Simulation summary

Calculations on NaCd2MoF8 (space group Cmmm) with r2SCAN+U shifted to the HSE06 gap yield an index of refraction for a-polarized light (589 nm) of 1.54, a nb(589 nm) of 1.55 and a refractive index nc at 589 nm of 1.57. With r2SCAN+rVV10 shifted to the HSE06 gap, we obtain for K2Cu(C2O4)2·4H2O (space group P21/c) a RI (589 nm, ⊥ bc plane) of 1.49, a nb(589 nm) of 1.54 and a refractive index nc at 589 nm of 1.71. Calculations on SnSb3As (space group Cc) with r2SCAN+rVV10 shifted to the HSE06 gap yield a principal index of refraction at λ = 589 nm with vibration direction 29° from c of 4.82, an index of refraction at 589 nm along a principal axis tilted 40° from a of 5.50 and a nb(589 nm) of 5.78. With r2SCAN+rVV10 shifted to the HSE06 gap, we obtain for C16H10CdN6S2 (space group P-1) a refractive index for 589 nm light polarised at an angle of 29° to the b-axis of 1.66, a principal index of refraction at λ = 589 nm with vibration direction 27° from c of 1.93 and an index of refraction at 589 nm along a principal axis tilted 32° from a of 2.47. Calculations on GdRuO3 (space group Pnma) with r2SCAN shifted to the HSE06 gap yield an index of refraction for a-polarized light (589 nm) of 3.26, a nb(589 nm) of 3.74 and a refractive index nc at 589 nm of 3.48. Calculations on K2ZnGeTe4 (space group I-42m) with r2SCAN+rVV10 shifted to the HSE06 gap yield an ordinary refractive index at 589 nm of 3.20 and a refractive index nc at 589 nm of 3.71. With r2SCAN shifted to the HSE06 gap, we obtain for K2Ca2OsO6 (space group C2/m) a nb(589 nm) of 1.12, an index of refraction at 589 nm along a principal axis tilted 18° from a of 1.82 and a principal index of refraction at λ = 589 nm with vibration direction 35° from c of 2.01. With r2SCAN shifted to the HSE06 gap, we obtain for Sr3Cu2Sc2O5S2 (space group I4/mmm) an ordinary refractive index at 589 nm of 2.31 and a refractive index nc at 589 nm of 2.24. With r2SCAN+rVV10 shifted to the HSE06 gap, we obtain for C14H14N2O3 (space group P-1) a refractive index nearly perpendicular to (100) at a wavelength of 589 nm of 1.55, a principal index of refraction at λ = 589 nm with vibration direction 43° from c of 1.92 and a refractive index for 589 nm light polarised at an angle of 46° to the b-axis of 2.30. Calculations on CeScCl5 (space group P21/m) with r2SCAN+U shifted to the HSE06 gap yield a nb(589 nm) of 0.31, an index of refraction at 589 nm along a principal axis tilted 36° from a of 1.54 and a principal index of refraction at λ = 589 nm with vibration direction 37° from c of 2.07. Calculations on TlPbPrBr6 (space group P-31c) with r2SCAN+rVV10 shifted to the HSE06 gap yield an ordinary refractive index at 589 nm of 2.09 and a refractive index nc at 589 nm of 2.04. Calculations on AgSe2Cl (space group P21/c) with r2SCAN+rVV10 shifted to the HSE06 gap yield a principal index of refraction at λ = 589 nm with vibration direction 17° from c of 2.85, a nb(589 nm) of 2.93 and an index of refraction at 589 nm along a principal axis tilted 46° from a of 3.05. With r2SCAN+rVV10 shifted to the HSE06 gap, we obtain for C4H2CuN2O2 (space group C2/c) an index of refraction for a-polarized light (589 nm) of 1.71, a nb(589 nm) of 1.87 and a RI (λ = 589 nm, ⊥ ab plane) of 2.01. With r2SCAN+rVV10 shifted to the HSE06 gap, we obtain for C12H8CdI2N4O (space group P21) an index of refraction at 589 nm along a principal axis tilted 3° from a of 1.75, a nb(589 nm) of 1.94 and a n (λ = 589 nm, E nearly ⊥ ab) of 2.13. Calculations on KAsH2 (space group Pmmn) with r2SCAN shifted to the HSE06 gap yield an index of refraction for a-polarized light (589 nm) of 1.87, a nb(589 nm) of 2.08 and a refractive index nc at 589 nm of 1.95. With r2SCAN+rVV10 shifted to the HSE06 gap, we obtain for CsCdAuTe2 (space group Cmme) an index of refraction for a-polarized light (589 nm) of 2.66, a nb(589 nm) of 2.74 and a refractive index nc at 589 nm of 2.80. With r2SCAN+U+rVV10 shifted to the HSE06 gap, we obtain for KMnBr2Cl (space group P4/mmm) an ordinary refractive index at 589 nm of 1.87 and a refractive index nc at 589 nm of 1.83. With r2SCAN+rVV10 shifted to the HSE06 gap, we obtain for Zr2AtBr5 (space group Amm2) an index of refraction for a-polarized light (589 nm) of 0.79, a nb(589 nm) of 2.12 and a refractive index nc at 589 nm of 2.25. Calculations on Li4MnOF5 (space group C2/m) with r2SCAN+U shifted to the HSE06 gap yield a principal index of refraction at λ = 589 nm with vibration direction 38° from c of 1.45, an index of refraction at 589 nm along a principal axis tilted 17° from a of 1.52 and a nb(589 nm) of 1.74. Calculations on Ca2CrZrO6 (space group P21/c) with r2SCAN+U shifted to the HSE06 gap yield a nb(589 nm) of 2.28, an index of refraction at 589 nm along a principal axis tilted 8° from a of 2.36 and a n (λ = 589 nm, E nearly ⊥ ab) of 2.48. With r2SCAN+rVV10 shifted to the HSE06 gap, we obtain for C2H4N4 (space group Cc) an index of refraction at 589 nm along a principal axis tilted 49° from a of 1.46, a nb(589 nm) of 1.75 and a principal index of refraction at λ = 589 nm with vibration direction 28° from c of 1.77. When (NH4)2S2O8 (P21/c) is measured, the refractive index is 1.5016 (monoclinic, at 589 nm, anisotropic crystal). With r2SCAN+rVV10 shifted to the HSE06 gap, we obtain for (NH4)2S2O8 (space group P21/c) a nb(589 nm) of 1.55, a principal index of refraction at λ = 589 nm with vibration direction 60° from c of 1.56 and an index of refraction at 589 nm along a principal axis tilted 23° from a of 1.66. With r2SCAN+rVV10 shifted to the HSE06 gap, we obtain for Cs3Ge2Br9 (space group P3m1) an ordinary refractive index at 589 nm of 1.57 and a refractive index nc at 589 nm of 1.31. With r2SCAN shifted to the HSE06 gap, we obtain for PaU2O8 (space group Pmma) an index of refraction for a-polarized light (589 nm) of 2.13, a nb(589 nm) of 2.23 and a refractive index nc at 589 nm of 2.32.